Computed values

compound, symmetry, case, theory, remark, result
HfBa₂O₄, #139, -, r2SCAN, without LO-TO splitting, highest zone-center phonon 544 cm-1
(2 1 1) Gd₂Pb₂O₇ pyrochlore surface, -, -, r2SCAN, -, ionization potential 5.12 eV
Ta₃CsSe₃, #176, -, r2SCAN, -, calculated band gap 0.00 eV
K2Dy4Cu4S9, C2/m, -, r2SCAN, -, density 5.26 g/cm³; energy above competing phases 2 meV/atom
Ra3BiI3, Pm-3m, -, HSE06, -, calculated band gap 1.41 eV
Al₇OsRu₅, #107, -, r2SCAN, -, formation energy -0.68 eV/atom
In₄LaBa₂B₄N₄, #187, -, r2SCAN, -, bulk modulus 63 GPa
(0001) Au₃Pt₁₃Ti₄ surface, #164, -, r2SCAN, -, work function 5.07 eV
Be2SiC2, P42/nmc, (101) surface, r2SCAN+rVV10, -, surface energy 2.13 J/m2
Mg34SiTe36, P-4m2, (100) surface, r2SCAN+rVV10, perhaps lowered by a distortion, surface energy 0.55 J/m2
AlGeSe, #166, -, HSE06+D3, -, calculated least direct gap 1.48 eV; calculated band gap with spin-orbit coupling 0.95 eV; density 4.26 g/cm³; energy above competing phases 13 meV/atom
Sn₂Ga₂Ti₇B₈, #31, -, r2SCAN, -, volume 12.2 Å³/atom
Na3Sr2GaAs2Te2, Ibam, "neutral Te vacancy, Te-rich", r2SCAN+rVV10, -, formation energy 4.11 eV
V₈Hf₃CuO₂₄, #2, -, PBE0, -, formation energy -2.71 eV/atom
(XeF2)(TeF6), R-3, -, evGW0, -, calculated band gap 8.28 eV
ScP₅O₁₄, #62, -, r2SCAN, -, magnetic moment 0.00 μB/atom
(1 1 2̄) HgCu₂SiTe₃S surface, #8, -, "HSE06, as a correction to r2SCAN+rVV10", a learned potential puts a cut that couldn't be used 0.06 J/m² lower, ionisation energy by HSE06 at the most stable face 5.18 eV; electron affinity by HSE06 4.28 eV
Bi₂NiSm₅, #55, -, r2SCAN, -, volume 29.2 Å³/atom
(3 1 0) FeTcTi₂ surface, #123, -, r2SCAN, -, surface energy 2.69 J/m2
MgFe5O9, P21/c, "(100) surface, on: anion", r2SCAN+U, -, adsorption energy of H on an anion -2.37 eV
BiLa₃O₄S₂, #156, -, r2SCAN+rVV10, -, density 6.47 g/cm³; cohesive energy 6.14 eV/atom
(1 1 1̄) Hf₃PbO₈ surface, #3, -, r2SCAN, -, surface energy 1.40 J/m2
Ni3CuAl3Si, R3, -, r2SCAN, -, bulk modulus 170 GPa
Ru₃Pt₂CdO₁₂, #65, -, r2SCAN, -, magnetic moment 0.00 μB/atom